According to r2SCAN, trigonal Ti8B16H (P3m1) has a theoretical density of 4.48 g/cm^3, a cohesive energy per atom of 6.56 eV/atom and an electronic density of states at the Fermi level N(E_F) of 0.168 per eV per atom.
At the r2SCAN level, Pd2Ag (I4/mmm) shows a theoretical density of 11.35 g/cm^3, a ΔE vs. competing phases of 12 meV per atom, a cohesive energy per atom of 3.73 eV/atom and an electronic density of states at the Fermi level N(E_F) of 0.74 per eV per atom.
At the DD-RSH-CAM with spin-orbit coupling level, orthorhombic CuAlTeS (Pmc21) shows a theoretical band gap of 1.28 eV.
According to r2SCAN, a tetragonal BaRh2P4(1 1 0) slab (I4/mmm) has a vacuum work function of 2.78 eV.
At the r²SCAN+rVV10 level, orthorhombic SrZnSb2 (Pnma) shows a theoretical density of 5.96 g/cm^3, a ΔE vs. competing phases of -13 meV per atom, a cohesive energy per atom of 3.00 eV/atom and an electronic density of states at the Fermi level N(E_F) of 0.05 per eV per atom.
According to r²SCAN+rVV10, monoclinic ZnGa2SnAs2P2 (C2) has a magnetic moment of 0.00 μ_B/atom.
At the r²SCAN+rVV10 level, tetragonal Li2MgBr4 (I4/mmm) shows a magnetic moment of 0.00 μ_B/atom.
At the r2SCAN level, an orthorhombic Hf3GaSi2(0 0 1) slab (Cmcm) shows a surface energy per unit area of 1.92 J m⁻².
At the HSE06 level, almandine (Fe3Al2Si3O12) shows a theoretical band gap of 3.89 eV.
According to RPBE, rhombohedral Sn5Sb6 (R-3m) (remark: on (0001)) has a potential of zero charge (RPBE) of -0.46 V and an areal double-layer capacitance C_dl from DFT-RPBE of 17.0 μF/cm².
According to G0W0@r²SCAN, trigonal CsYAl2Sb2Te2 (P-3m1) has a theoretical G₀W₀ gap of 1.60 eV.
At the RPBE level, the (114) surface of Fe3Si (I4/mmm) shows a RPBE ΔE_ads(*C) of 2.03 eV, a RPBE ΔE_ads(*O) of -0.20 eV and a RPBE adsorption energy difference E_ads(C) − E_ads(O) of 2.23 eV.
According to r2SCAN, orthorhombic Na2GeSeS2 (Cmc21) has a theoretical minimum direct band gap of 2.62 eV and a theoretical band gap in the presence of spin-orbit coupling of 2.61 eV.
At the HSE06 level, Ag2InAlO4 (P-3m1) shows a theoretical minimum direct band gap of 3.06 eV, a theoretical band gap in the presence of spin-orbit coupling of 2.07 eV, a theoretical density of 6.80 g/cm^3 and a ΔE vs. competing phases of 97 meV per atom.
At the r2SCAN level, a tetragonal Sc3ZrAs4(1 1 0) slab (P4/mmm) shows a vacuum work function of 3.89 eV.
At the r2SCAN level, tetragonal HfZrGe (P4/mbm) shows a formation energy of -0.76 eV/atom.
According to r2SCAN, ThAl2 (I41/amd) has a rigidity modulus of 63 GPa and a Young modulus of 154 GPa.
According to r2SCAN, perovskite YVO3 (Pnma) has a rigidity modulus of 92 GPa and a Young modulus of 239 GPa.
At the r2SCAN level, tetragonal Sc11ThN12 (P4/mmm) shows a theoretical band gap of 0.00 eV.
At the r²SCAN+rVV10 level, a hexagonal CaCuP(0001) slab (P63/mmc) shows a vacuum work function of 2.22 eV.
At the r2SCAN level, orthorhombic HfFe6Ge6 (Immm) (elements: metals) shows a lowest energy change on exchanging the positions of two dissimilar atoms of 2.27 eV.
At the r²SCAN+rVV10 level, an orthorhombic CsTcO4(1 1 0) slab (Pbcn) (remark: perhaps lowered by a distortion) shows a surface energy per unit area of 0.20 J m⁻².
At the r2SCAN level, rhombohedral KBa23Bi15O60(SO4) (R3m) shows a formation energy of -1.93 eV/atom.
According to r2SCAN, cubic PrAlO3 (Pm-3m) (remark: 4f moments left out) has a magnetic moment of 0.00 μ_B/atom.